Simulation summary

With HSE06, we obtain for Si substituting for C in Hf4GaGeC2 (P-6m2) (1 in 8) a ΔE_sub of 3.24 eV.